{"formula": "BaAg3Te3", "sg": "R-3", "case": "I substituting for Te, 1 in 12", "xc": "HSE06", "DOS within ~0.4 eV of E_F [states/eV per atom]": 0.437}
{"formula": "CsTlF2", "sg": "C2/m", "case": "(001) surface, 10.8 Å film", "xc": "HSE12s", "remark": "doubtful: it includes the strain energy of another functional's geometry", "specific surface energy [J m-2]": 0.29}
{"formula": "ScCr2AlO6", "sg": "R3", "case": "neutral Sc vacancy, 40-atom cell", "xc": "GGA-PBEsol", "total magnetization of the cell [Bohr magnetons]": 21, "largest local magnetic moment (spin contribution) [Bohr magnetons]": 2.496}
{"formula": "CoLaMnO₇Sr₂", "sg": "I4mm", "case": "neutral missing Sr atom (9-fold site), 48-atom supercell, referenced to the pure elements", "xc": "GGA-PBEsol", "E_f [eV]": 6.54}
{"formula": "ordered Sn₀.₀₆₂₅Ge₀.₈₇₅Si₀.₀₆₂₅", "sg": "P3m1", "case": "neutral missing Ge atom (site 3 of 14), supercell of 64 atoms", "xc": "r²SCAN", "mean outward relaxation of the nearest neighbours around the defect [Å]": -0.312, "maximum host-atom displacement Δr_max [Å]": 0.426}
{"formula": "CrIr", "sg": "P6̄m2", "case": "(112̄0)-oriented surface, thickness t = 12.0 Å", "xc": "GGA-PBEsol", "WF [eV]": 4.74}
{"formula": "AgF₆Pt", "sg": "R3̄", "xc": "HSEsol", "DOS within ~0.4 eV of E_F [states/eV per atom]": 0.573}
{"formula": "Au₆CuIn₂", "sg": "P4₂/mnm", "case": "(100)-oriented surface, thickness t = 8.8 Å", "xc": "HSE06", "remark": "doubtful", "WF [eV]": 4.41}
{"formula": "Na3SbCo2O6", "sg": "C2/m", "case": "(010) surface, 13.6 Å film", "xc": "HISS", "computed electronic band gap [eV]": 4.13}
{"formula": "Ba₆CaMg", "sg": "I4/mmm", "case": "(100)-oriented surface, thickness t = 9.5 Å", "xc": "HSE06", "computed electronic band gap [eV]": 0.00}
{"formula": "IrO2", "sg": "Pa-3", "case": "Se substituting for Ir, 12.5% Se", "xc": "vdW-DF3-opt1", "DOS within ~0.4 eV of E_F [states/eV per atom]": 0.567}
{"formula": "GePRu₂Y", "sg": "I4mm", "case": "Ni-for-Ru substitution, 1 in every 10 substituted", "xc": "r²SCAN", "a-axis length [Å]": 4.084, "c [Å]": 9.834, "mean dopant-site bond length (CN = 4) [Å]": 2.378, "lattice volume change on a per-atom basis [%]": -0.942}
{"formula": "ordered In₀.₁₂₅Al₀.₈₇₅N", "sg": "Cm", "case": "neutral missing Al atom (site 2 of 5), supercell of 32 atoms", "xc": "r2SCAN+rVV10", "computed maximum gap around the Fermi energy [eV]": 1.355, "computed energy of the lowest unoccupied state relative to the highest occupied state [eV]": 0.698}
{"formula": "Y3GeTe2", "sg": "C2/m", "xc": "AM05", "remark": "doubtful: it includes the strain energy of another functional's geometry", "formation energy from the elements [eV per atom]": -1.35}
{"formula": "Cu₂Ni₃Ru₂", "sg": "R3̄m", "case": "(112̄0)-oriented surface, thickness t = 3.9 Å", "xc": "r²SCAN", "magnetic moment [μ_B/atom]": 0.49}
{"formula": "GaZnZr₄", "sg": "I422", "case": "Al-for-Ga substitution, 1 in every 4 substituted", "xc": "r²SCAN", "a-axis length [Å]": 6.952, "c [Å]": 5.015, "mean dopant-site bond length (CN = 2) [Å]": 2.507, "lattice volume change on a per-atom basis [%]": 0.347}